Calculated properties

- amorphous mixed oxide of indium, gallium and zinc in the atomic proportions 3:1:2, Zn atom (bonded to 5 O at 1.95 to 2.23 Å), defect-free, quenched sample 7: r2SCAN with semicore states (remark: such values missed their lab check; a learned potential made the glass) C_Q(⁶⁷Zn) 26.7 MHz
- amorphous mixed oxide of indium, gallium and zinc in the atomic proportions 1:1:4, Zn atom (bonded to 4 O; to 5 O without the defect; 2.40 Å from the defect) at interstitial H (charge +1; as a hydroxyl; nearest metals Zn at 2.4 Å, Zn at 2.4 Å, Zn at 2.5 Å, Zn at 2.7 Å and Zn at 2.8 Å): DFT-r2SCAN (remark: such values missed their lab check; a learned potential made the glass) C_Q(⁶⁷Zn) -14.7 MHz, ηQ 0.79
- amorphous In-Ga-Zn oxide (In:Ga:Zn = 1:3:6), Zn atom (bonded to 4 O at 1.89 to 2.05 Å), defect-free, quenched sample 3: DFT-r2SCAN (remark: such values missed their lab check; a learned potential made the glass) C_Q(⁶⁷Zn) 15.1 MHz, ηQ 0.39
- amorphous In-Ga-Zn oxide (In:Ga:Zn = 1:1:2), Zn atom (bonded to 4 O; 2.37 Å from the defect) at interstitial H (charge +1; as a hydroxyl; nearest metals Zn at 2.2 Å, Zn at 2.4 Å, Zn at 2.5 Å, Ga at 2.5 Å and In at 2.7 Å): DFT-r2SCAN (remark: such values missed their lab check; a learned potential made the glass) C_Q(⁶⁷Zn) 26.5 MHz, ηQ 0.61
- InGaZnO4 (amorphous, low density, 4.75 g/cm³), Zn atom (neighbours O at 1.84, 1.86 and 1.89 Å; nearest metal Zn at 2.71 Å; 2.8 Å from the defect) at an O vacancy (charge +2; the missing O was bonded to 1 Ga and 2 Zn; nearest metals Ga at 2.5 Å, Zn at 2.8 Å, Zn at 2.9 Å, In at 3.0 Å and Ga at 3.7 Å): DFT-r2SCAN (remark: such values missed their lab check; a learned potential made the glass) C_Q(⁶⁷Zn) 57.5 MHz, ηQ 0.19
- amorphous Ga-Zn oxide (Ga:Zn = 1:5), Zn atom (bonded to 3 O and 1 H; to 4 O without the defect; 1.79 Å from the defect) at an O vacancy holding two H (charge +2; as one H on metal and a hydroxyl; the missing O was bonded to 2 Ga and 1 Zn; nearest metals Ga at 1.4 Å, Zn at 1.9 Å, Ga at 2.3 Å, Zn at 3.6 Å and Zn at 3.6 Å): HSE06 on r2SCAN geometries (remark: such values missed their lab check; a learned potential made the glass; includes a lasting rearrangement of the glass) C_Q(⁶⁷Zn) -28.4 MHz
- amorphous mixed oxide of indium, gallium and zinc in the atomic proportions 2:1:1, Zn atom (bonded to 4 O; 3.91 Å from the defect) at an O vacancy (charge +2; the missing O was bonded to 3 In and 1 Zn; nearest metals In at 2.2 Å, In at 2.6 Å, Zn at 2.7 Å, In at 2.7 Å and In at 3.3 Å): HSE06 on r2SCAN geometries (remark: such values missed their lab check; a learned potential made the glass; includes a lasting rearrangement of the glass) C_Q(⁶⁷Zn) 25.2 MHz
- amorphous mixed oxide of indium, gallium and zinc in the atomic proportions 2:1:2, Zn atom (bonded to 5 O at 2.05 to 2.20 Å), defect-free, quenched sample 2: DFT-r2SCAN (remark: such values missed their lab check; a learned potential made the glass) C_Q(⁶⁷Zn) -17.9 MHz, ηQ 0.24
- amorphous mixed oxide of indium, gallium and zinc in the atomic proportions 4:2:3, Zn atom (bonded to 4 O at 1.91 to 2.12 Å), defect-free, quenched sample 5: DFT-r2SCAN (remark: such values missed their lab check; a learned potential made the glass) C_Q(⁶⁷Zn) 27.9 MHz, ηQ 0.62
- amorphous In-Zn-O with In:Zn = 1:1, Zn atom (bonded to 4 O at 1.93 to 2.01 Å) (the lower in coupling of 2 such), defect-free, quenched sample 2: LAK on r2SCAN geometries (remark: such values missed their lab check; a learned potential made the glass) C_Q(⁶⁷Zn) 12.9 MHz
- amorphous In-Ga-Zn oxide (In:Ga:Zn = 2:3:1), Zn atom (bonded to 4 O; 3.04 Å from the defect) at interstitial H (charge -1; as H on metal; nearest metals Ga at 1.6 Å, In at 2.2 Å, Ga at 3.0 Å, Zn at 3.0 Å and Ga at 3.3 Å): DFT-r2SCAN (remark: such values missed their lab check; a learned potential made the glass; usually not the lowest form at this charge; includes a lasting rearrangement of the glass) C_Q(⁶⁷Zn) 22.8 MHz, ηQ 0.60
- amorphous mixed oxide of indium, gallium and zinc in the atomic proportions 5:1:3, Zn atom (bonded to 4 O at 1.89 to 2.10 Å), defect-free, quenched sample 4: DFT-r2SCAN (remark: such values missed their lab check; a learned potential made the glass) C_Q(⁶⁷Zn) -26.5 MHz, ηQ 0.22
- amorphous mixed oxide of indium, gallium and zinc in the atomic proportions 3:1:1, Zn atom (bonded to 4 O at 1.88 to 2.11 Å), defect-free, quenched sample 2: r2SCAN with semicore states (remark: such values missed their lab check; a learned potential made the glass) C_Q(⁶⁷Zn) 25.6 MHz
- amorphous mixed oxide of indium, gallium and zinc in the atomic proportions 1:3:2, Zn atom (bonded to 4 O; 3.66 Å from the defect) at an O vacancy (charge 0; the missing O was bonded to 2 In, 1 Ga and 1 Zn; nearest metals In at 1.8 Å, In at 1.9 Å, Ga at 2.2 Å, Zn at 2.5 Å and Ga at 3.6 Å): LAK on r2SCAN geometries (remark: such values missed their lab check; a learned potential made the glass) C_Q(⁶⁷Zn) 23.0 MHz
- amorphous mixed oxide of indium, gallium and zinc in the atomic proportions 4:1:1, Zn atom (bonded to 4 O at 1.96 to 2.10 Å), defect-free, quenched sample 2: HSE06 on r2SCAN geometries (remark: such values missed their lab check; a learned potential made the glass) C_Q(⁶⁷Zn) 46.8 MHz
- amorphous In-Zn-O with In:Zn = 1:3, Zn atom (bonded to 4 O; 2.38 Å from the defect) at interstitial H (charge -1; as a hydroxyl; nearest metals Zn at 2.4 Å, Zn at 2.5 Å, Zn at 2.6 Å, Zn at 2.6 Å and Zn at 2.7 Å): LAK on r2SCAN geometries (remark: such values missed their lab check; a learned potential made the glass; it may ionize in a larger cell; metals trap two of the electrons, and in HSE06 such forms are almost never as stable as charge +1) C_Q(⁶⁷Zn) -21.6 MHz
- amorphous mixed oxide of indium, gallium and zinc in the atomic proportions 1:2:1, Zn atom (neighbours O at 1.94, 1.97, 2.15 and 2.43 Å; H at 1.66 Å; nearest metal Zn at 2.97 Å; 1.66 Å from the defect) at an O vacancy holding one H (charge -1; as H on metal; the missing O was bonded to 1 In, 1 Ga and 1 Zn; nearest metals In at 2.0 Å, Zn at 2.1 Å, Ga at 2.6 Å, Ga at 3.2 Å and Zn at 3.5 Å): DFT-r2SCAN (remark: such values missed their lab check; a learned potential made the glass; metals trap two of the electrons, and in HSE06 such forms are almost never as stable as charge +1; includes a lasting rearrangement of the glass) C_Q(⁶⁷Zn) 17.3 MHz, ηQ 0.75
- amorphous In-Zn-O with In:Zn = 1:5, Zn atom (bonded to 5 O; 3.23 Å from the defect) at interstitial H (charge +1; as a hydroxyl; nearest metals Zn at 2.4 Å, Zn at 2.4 Å, Zn at 2.4 Å, Zn at 2.5 Å and Zn at 2.5 Å): HSE06 on r2SCAN geometries (remark: such values missed their lab check; a learned potential made the glass) C_Q(⁶⁷Zn) 18.2 MHz